First-principles data

Interstitial B next to a W vacancy ($\mathrm{B_{i}}$–$\mathrm{V_{W}}$) in WSi$_2$ (I4/mmm) (in a hole beside the vacant site) was studied in PBEsol (remark: not checked against measurements), where its formation energy relative to that of off-center B on W's site equals -0.32 eV, its formation energy above that of the most favorable B site, at the W-rich extreme where the formation energy of a native defect falls to zero equals 7.47 eV, its formation energy above that of the most favorable B site, at the Si-rich extreme where the formation energy of a native defect falls to zero equals 0.00 eV and its formation energy above that of the most favorable B site, for chemical potentials at the middle of their allowed range equals 3.53 eV.